Calculated properties

r2SCAN-L gives Pb substituting for Pt in Fe2Pt2Ni3 (space group I4/mmm) (1 in 10) a density of states within about 0.4 eV of the Fermi level of 1.063 states/eV per atom, a spin polarisation near the Fermi level of -58.42 %, a net spin moment of the cell of 40.12 μB and a largest spin moment on one atom of 2.885 μB.